DFT results

| Crystal | Space group | System | Functional | Result |
|---|---|---|---|---|
| Ca2ZrMnO6 | Fm-3m, No. 225 | keeping the Sr2ZrMnO6 lattice | PBEsol | lowest q = 0 optical phonon frequency ν_opt (minus sign if imaginary) -192.1 1/cm |
| GaAl2B2Sb5 | R3m, No. 160 | - | PET-OMat-S (machine-learned potential) | volume per atom 25 A^3/atom |
| AcAgOS | P4/nmm, No. 129 | - | MACE-MPA-0+D3(BJ) (machine-learned potential) | ΔHf -2.1 eV/atom |
| IrSnTe | P21/c, No. 14 | under biaxial strain of -1.5% in the (001) plane | HISS+SOC | calculated smallest direct gap 1.157 eV; energy relative to the unstrained structure 9.408 meV/atom; ⟨σ∥⟩ (tension positive) -4.665 GPa |